AlH3I on Mo(110); rev-vdW-DF2 (remark: some starts fell apart, so it may be short-lived); shortest bond from adsorbate Al to surface Mo 2.59 Å; shortest bond from adsorbate H to surface Mo 1.85 Å; shortest bond from adsorbate I to surface Mo 2.91 Å; longest Al-H bond length within the adsorbate 1.80 Å; Al-I bond length within the adsorbate 2.72 Å